Computed values

Compound & Symmetry & Case & Theory & Cohesive energy E$_{coh}$ [eV/atom] & measured \\
\hline
CsCl-type ScCu & - & - & r2SCAN & 4.23 & - \\
Heusler Ni2MnSn & Fm-3m & on the r2SCAN structure & RPA & 3.82 & - \\
rubidium tetrachlorocuprate (Rb$_{2}$CuCl$_{4}$) & Cmce, orthorhombic & - & r2SCAN+rVV10 & 3.27 & - \\
zincblende boron antimonide & - & - & r2SCAN+rVV10 & 4.25 & - \\
L21 Pd$_{2}$ZrSn & - & - & r2SCAN+rVV10 & 5.36 & - \\
Nb2C & Pnma & on the r2SCAN structure & RPA & 7.61 & Nb2C (hexagonal, P63/mmc): cohesive energy 8.1 eV per atom (atomization energy from thermochemical data at 298 K) \\
MoPt2-type VPt$_{2}$ & - & - & r2SCAN+rVV10 & 6.34 & - \\
full-Heusler Ni$_{2}$NbSn & - & - & r2SCAN+rVV10 & 5.24 & - \\
Sr$_{2}$CdGe$_{2}$OS$_{6}$ & P-42$_{1}$m, tetragonal & - & r2SCAN+rVV10 & 4.31 & - \\
copper oxysulfate (Cu$_{2}$O(SO$_{4}$)) & C2/m, monoclinic & - & r2SCAN+rVV10 & 4.32 & - \\
bowieite (rhodium sesquisulfide) & - & - & r2SCAN & 4.57 & cohesive energy 4.61 eV per atom \\
B2 MgAg & Pm-3m & - & r2SCAN+rVV10 & 2.69 & - \\